First-principles data

Within HSE06, Sc3Hf2TaCo6 (space group Cmmm) is found to have a calculated band gap of 0.00 eV.
Within AM05, Na2ZnSiSe4 (space group I-4) (at 6 GPa) is found to have a calculated band gap of 2.25 eV.
Within r²SCAN, La2Pd3CuGa4 (space group No. 115) is found to have a ρ of 8.053 g cm⁻³, an average nearest-neighbour interatomic distance of 2.673 angstrom, a unit-cell edge length a of 4.406 angstrom, a lattice parameter c of 9.979 angstrom and a d_avg (Ga site to first-shell neighbours) of 2.528 angstrom.
SnGe3 (space group No. 160) (under an applied pressure of 1 GPa) was studied in r²SCAN, where its ΔV/V equals -1.576 %.